Within r2SCAN, a defect pair of antisite C on the Si sublattice and a substitutional Cl impurity at the C site in 4H-carborundum (P63mc) (hk configuration, C(h) and Si(k) sites, total magnetic moment 0 μ_B for q = +1 and 1 μ_B for q = 0) (remark: depends on the cell's size; such energies were too low in their lab check) is found to have a vertical photoionisation energy for electron release from charge state 0 of 1.16 eV and a vertical photoluminescence energy for hole capture at charge 0 of 1.45 eV.
Within r²SCAN+rVV10//rev-vdW-DF2, the reaction Rh(C2H4)(Cp)* → Rh(C2H4)* + (Cp)* on Rh(100) (remark: the same calculation in rev-vdW-DF2 missed its lab check; a bond is so stretched that an adsorbate may be little more than its pieces; a pose with a barely broken bond is lower; the barrier may be far too high, as the path may not begin at the reactant's lowest pose) is found to have an energy barrier for the surface reaction from the adsorbed initial state of 0.83 eV.
A defect pair of a substitutional In impurity at the Ga site and interstitial N in gallium mononitride (GaN) (spin-polarized, total moment 1 μB at charge state 0 and 0 μB at charge state -1) was studied in HISS (remark: the pair isn't bound at some charges), where its configuration coordinate displacement ΔQ for the 0/-1 transition equals 2.77 amu^½ Å and its max. atomic displacement, 0/-1 equals 0.24 angstrom.
Within rev-vdW-DF2, the reaction Al(CH3)2Cl* → Al(CH3)2* + Cl* on Al/Sc-terminated Al3Sc(111) precovered with 3.0 (Cp) per nm² (2.03 nm² cell) (remark: the saddle has no imaginary mode on a rigid slab; the surface itself rearranges; may include a further rebuilding of the surface) is found to have a r(Al···Cl) of the scissile bond in the transition structure of 2.92 angstrom, a Bader charge on the adsorbate in the transition state (net) of -0.92 e and a change in forward activation energy on including zero-point energy of -0.02 eV.
Ga_Ti in the outermost atomic layer of Ti(0001) was studied in r²SCAN+rVV10 on rescaled rev-vdW-DF2 geometries (remark: the same calculation in rev-vdW-DF2 missed its lab check on pure metals; magnetic, but relaxed without spin; not fully relaxed), where its E_subst for Ga replacing Ti, with μ(Ga) = E(GaH3, gas) − (3/2)E(H2, gas) and μ(Ti) = E(solid Ti) per atom equals -3.38 eV and its seg. energy (ref. like site at depth 4.5 Å, negative favors this site) equals -0.51 eV.
InSb (F-43m) with S on 6.25% of the Sb sites (9.0×10²⁰ cm⁻³) (periodic array of neutral dopants, at the undoped r2SCAN+rVV10 lattice, no spin-orbit coupling) was studied in r2SCAN (remark: not checked against measurements; the mass is rough, as the band is strongly mixed), where its ratio of doped to pristine band group velocity at the Fermi level, with supercell folding corrected for equals 0.91.
zinc blende Al0.75Sc0.25N with Mg on 4.17% of the cation sites and Si on 4.17% of the cation sites (stress-free, one quasi-random Al32Sc12Si2Mg2N48 cell) was studied in LDA (remark: not checked against measurements), where its energy above the wurtzite phase equals 106.5 meV per formula unit.
Within r²SCAN+rVV10, a gain peak (mostly the C-O stretch of O bonded to C and two Mo; the higher in wavenumber of 2 such) in the infrared difference spectrum (after less before, reacting groups only, field normal to the surface, 20 cm-1 line width) of the step CoCp(CO)2 → Co(C5H5)(CO)* + CO* on clean (110) surface of molybdenum (cell area 1.1 nm²) (remark: such values missed their lab check in r2SCAN+rVV10; the product may have lower forms) is found to have a harmonic vibrational wavenumber ν̃ of 1370 cm-1.
Within TASK, O vacancy with added F near the amorphous ZrO2/amorphous Al2O3 interface (at a depth of 5.2 Å in amorphous Al2O3 from interface 1) (remark: one site in one model; shallow levels aren't counted; a nearby site is lower; a lower state of another sort isn't counted) is found to have an equilibrium charge state over the entire bandgap of amorphous ZrO2 of 1 e.
the gas-phase protolysis Al(CH3CH(CH3)O)(CH3)2 + CH3C(O)OH → Al(CH3CH(CH3)O)(CH3C(O)O)(CH3) + CH4 was studied in ωB97X-D3(BJ), where its 298 K reaction entropy at 1 bar equals -59.9 J/(mol K) and its ΣZPE(products) − ΣZPE(reactants) equals 1.0 kJ mol⁻¹.
A Zn atom (with a share of the trapped electrons; neighbours O at 2.03, 2.04 and 2.08 Å; nearest metal Ga at 2.48 Å; 2.61 Å from the defect) at interstitial H (charge -1; as a hydroxyl; nearest metals Zn at 2.4 Å, Zn at 2.5 Å, Zn at 2.5 Å, Zn at 2.6 Å and Ga at 2.8 Å) in amorphous GaZnO_x (Ga/Zn = 1/5) was studied in HSE06 on r²SCAN geometries (remark: such values missed their lab check; a learned potential made the glass; metals trap two of the electrons, and in HSE06 such forms are almost never as stable as charge +1; includes a lasting rearrangement of the glass), where its ⁶⁷Zn NQCC (C_Q) equals -17.7 MHz and its asymmetry parameter of the nuclear quadrupole interaction equals 0.61.
Within rev-vdW-DF2, Al(CH3)Cl on the Al-terminated (110) surface of Al3Ta precovered with 9.3 C/nm² (surface cell area 1.4 nm²) (remark: this method missed its lab check on clean surfaces; the surface itself rearranges; the layer rearranges into a higher form than its reference, and a lower one may exist; an adsorbed state may be short-lived; the layer has a lower arrangement that the search missed; the search may have missed a lower arrangement of the layer; may include a further rebuilding of the surface) is found to have a formation energy referenced to solid Al and gas-phase CH4, HCl and H2 of -2.38 eV.
The etch step *Ga + *AsH + HF(g) + HF(g) → *Ga-F + *AsH-H + HF(g) (HF splitting its H-F bond over Ga and AsH, with a second HF as the proton's relay) on GaAs(100)-(2×2), ending in As dimers with one H each (1.28 nm² surface cell) was studied in rev-vdW-DF2//r²SCAN+rVV10 (remark: not checked against measurements), where its total co-adsorption energy of the two molecules in the initial state, negative for binding equals -0.75 eV, its reaction energy at infinite separation of both reactants and products equals -0.27 eV, its energy of reaction from the isolated reactants to the adsorbed products, without desorption equals -0.71 eV and its desorption energy (E_des) of the gas-phase product equals 0.44 eV.
tungsten-doped rutile GeO2 (P42/mnm), 6.25% Ge-site substitution, 2.2×10²¹ cm⁻³ (periodic neutral dopants, r2SCAN lattice of the undoped material, dopant site symmetry mmm, SOC not included) was studied in TASK on r²SCAN geometries (remark: not checked against measurements; another form is close in energy, and other methods may prefer it), where its total magnetization per dopant atom equals 2 Bohr magnetons, its local magnetic moment of W equals 1.65 Bohr magnetons and its contribution of W's neighbours to the magnetic moment equals -0.08 Bohr magnetons.
a single indium atom on the (100) face of tungsten was studied in transition-state theory on RPBE with r²SCAN+rVV10's prefactor (remark: the same calculation in r2SCAN+rVV10 missed its lab check on barriers; the prefactor is assumed, and may be tenfold off), where its exchange rate per path with a surface atom at 25 °C equals 1.6e-13 s⁻¹, its exchange rate per path with a surface atom at 100 °C equals 2e-08 s⁻¹, its exchange rate per path with a surface atom at 250 °C equals 0.013 s⁻¹ and its exchange rate per path with a surface atom at 400 °C equals 22 s⁻¹.
the gas-phase reaction Mo(cyclo[CH2CHCHCHCHCHCH])(CO)2 + Si(OH)(CH3)(OSiH3)2 → MoH(cyclo[CH2CHCHCHCHCHCH])(OSi(CH3)(OSiH3)2)(CO)2 (second reactant: a molecular model of a silanol beside a methyl; surface modeled: a low-k organosilicate) was studied in ωB97M-V//ωB97X-D3(BJ) (remark: not checked against measurements), where its activation enthalpy at 298 K relative to the separated reactants on the singlet surface equals -6.3 kJ mol⁻¹.